## reaction Ru(EtCp)2* → Ru(EtCp)* + (EtCp)* on Ru(0001) precovered with 5.0 O per nm², surface cell area 1.59 nm²
r2SCAN+rVV10//rev-vdW-DF2 results
remark: the same calculation in rev-vdW-DF2 missed its lab check on clean surfaces' barriers; a lower path, on which other bonds change too, may exist; the path may rise further; only an estimate, as no saddle converged
activation barrier from the adsorbed reactant: 1.80 eV

## the reaction Mo((CH3)3CN)2(N(CH3)2)2* → Mo((CH3)3CN)2(CH3NCH2)(N(CH3)2)* + H* on Mo(321)
optB88-vdW//rev-vdW-DF2 results
remark: the same calculation in rev-vdW-DF2 missed its lab check; only an estimate, as no saddle converged; further bonds break past the saddle
activation barrier from the adsorbed reactant: 0.59 eV
energy of the transition state relative to the gas-phase reactant: -4.08 eV